crystal & space group & system & functional & remark & result \\
\hline
Ti3Pd5 & P4/mmm & +1.6% biaxial strain in the (110) plane, other dimensions held & r2SCAN meta-GGA & - & density of states within about 0.2 eV of the Fermi level 0.656 states/eV per atom; energy relative to the unstrained cell 9.543 meV/atom; mean in-plane stress, positive in tension 5.909 GPa \\
Al2RuNb & P4/mmm & - & MS0 & - & energy of formation -0.57 eV/atom \\
Hg3K3Rb3TeSe2 & Imm2 & - & r2SCAN meta-GGA & - & energy of formation -0.91 eV/atom \\
brannerite-type CuV2O6 & C2/m & - & r2SCAN meta-GGA & doubtful: the cells may differ in a second way, such as a distortion that only some of them made, so their differences needn't come from the stated change & density 4.381 g/cm³; mean distance to the nearest neighbour 1.727 Å; lattice constant a 9.197 Å; lattice constant c 6.508 Å; β of the conventional cell 109.0 ° \\
La3FeBi & R3m & - & DFT (PBEsol) & - & density of states within about 0.2 eV of the Fermi level 0.866 states/eV per atom \\
BeMgGe2As2P2 & C2 & - & PBEsol+D3 & - & mean electron mass 0.20 m_e \\
In2ScYN4 & C2/m & - & DFT (PBEsol) & - & lowest optical phonon at the zone centre (negative if imaginary) 118.5 cm⁻¹; mean electronic relative permittivity 9.064; mean lattice thermal conductivity at 300 K 7.749 W/(m K); mean lattice thermal conductivity at 300 K with a single isotope of each element 7.753 W/(m K); long-wavelength refractive index (mean over directions) 3.011 \\
La3Sr3P3TeSe2 & Cm & - & r2SCAN meta-GGA & - & static permittivity 18.2 \\
RbKSb2S4 & C2 & - & DFT (PBEsol) & - & hole mass (harmonic mean over directions) 1.105 m_e; shear modulus (Hill average) 8.11 GPa; Young's modulus (Hill average) 20.88 GPa; Poisson's ratio (Hill average) 0.288; longitudinal speed of sound in a polycrystal 2.834 km/s \\
AgPtY2 & Fm-3m & - & r2SCAN meta-GGA & - & electrons' mean free path at 300 K 6.025 nm \\
CrHfWN3 & P3m1 & - & DFT (PBEsol) & - & lowest optical phonon at the zone centre (negative if imaginary) 108.4 cm⁻¹ \\
AgCuLa4Mg6 & Fmm2 & - & DFT-LDA & doubtful: it includes the strain energy of another functional's geometry & energy of mixing from Mg3La2Ag and Mg3La2Cu in the Pmm2 structure 1.981 meV/atom \\
LuLa3S6 & P3m1 & - & DFT (PBEsol) & - & elastic Debye temperature 217.8 K \\
Hf2Se3Te & P3m1 & -2.25% [1-100] uniaxial strain & r2SCAN+D3(BJ) & without LO-TO splitting & top optical phonon 228 cm-1 \\
AgSn2 & I4/mcm & - & DFT (PBEsol) & - & volume 22.9 Å³/atom \\
Sc2AsTe & P63/mmc & - & r2SCAN meta-GGA & - & phonon-limited resistivity at 300 K 26.0 μΩ cm \\
Ru2HfSi & P4/mmm & - & DFT-LDA & doubtful: the cell and its end members may not have kept one structure & energy of mixing from RuSi and RuHf in the Pm-3m structure -21.51 meV/atom \\
LaInSe2 & Pmn21 & - & HSE06 hybrid DFT & - & computed band gap 1.67 eV \\
Fe3SnGe2 & P6/mmm & -1% [11-20] uniaxial strain & r2SCAN meta-GGA & - & net moment 1.10 μB/atom \\
Al4P3N & R3m & - & DFT (PBEsol) & - & bulk modulus 98 GPa \\
LaSbO3 & R3m & - & r2SCAN meta-GGA & - & energy of formation -2.60 eV/atom \\
TiTlLiF6 & P312 & - & DFT (PBEsol) & doubtful & mean electron mass 8.95 m_e \\
Sn2PdAg5 & I4/mmm & - & r2SCAN meta-GGA & - & bulk modulus 101 GPa \\
indium(III) telluride & P21/m & - & DFT (PBEsol) & - & lowest optical phonon at the zone centre (negative if imaginary) 17.22 cm⁻¹ \\